Hf$_{3}$NiSi$_{4}$ [No. 6], on the lattice of Ti3NiSi4 by revPBE -> computed band gap 0.0 eV